DFT results

gas-phase reaction MoOF4 + SiF(OH)(OSiH3)2 → Mo(OSiF(OSiH3)2)(OH)F4, second reactant: a molecular model of a silanol beside a fluoride; surface modeled: silica; ωB97M-V//ωB97X-D3(BJ) (remark: not checked against measurements); ΔH‡(298 K) relative to separated reactants on the singlet surface 86.9 kJ mol⁻¹
gas-phase reaction GaH2(iPr) → GaH + C3H8; CCSD(T)//PBE0-D3(BJ) (remark: not checked against measurements); ΔH‡ (298 K), one step 212.8 kJ mol⁻¹
insertion SiHCl3(g) + SiCl2(g) → SiHCl2SiCl3(g); CCSD(T)//ωB97X-D3(BJ) (remark: the same calculation in ωB97M-V missed its lab check on activation energies); ΔH‡(298 K) relative to separated reactants on the singlet surface 56.4 kJ mol⁻¹
gas-phase reaction TiCp(OMe)3 + H2O → TiCp(OH)(OMe)2 + MeOH; CCSD(T)//PBE0-D3(BJ) (remark: not checked against measurements; the barrier from the reactants' complex may be much higher); one-step enthalpic barrier at 298 K, measured from the isolated reactants 24.5 kJ mol⁻¹